Calculations on Pt on Si's site in 4H-SiC (space group P63mc) (4H polytype, charge 0, spin 1, on the hexagonal site of Si, about Cs symmetry, nucleus: C with 4 Si at 1.88 to 1.89 Å, 4.76 Å from the atom with the most spin) with PBEsol on HSE06 geometries (remark: the ground state is unsure) yield an isotropic ¹³C hyperfine coupling constant of 7.90 MHz, a dipolar ¹³C hyperfine coupling constant T (A∥ = a_iso + 2T) of 1.36 MHz and a spin-up minus spin-down electron count in the atom's Voronoi cell of 0.027 electrons.
With HSE06, we obtain for a C vacancy next to S on a lattice site (Va(C)–S(C)) in carbon (C) (space group Fd-3m) (charge -1, spin 1/2, about D3d symmetry, nucleus: C with 4 C at 1.54 to 1.56 Å, 4.42 Å from the atom with the most spin, mean of 6 alike) an isotropic ¹³C hyperfine coupling constant of 7.67 MHz, a dipolar ¹³C hyperfine coupling constant T (A∥ = a_iso + 2T) of 1.08 MHz, a spin-up minus spin-down electron count in the atom's Voronoi cell of 0.009 electrons, an integrated s spin density inside the atomic PAW sphere of 0.001 electrons and a local p-channel spin population (PAW-sphere projection) of 0.004 electrons.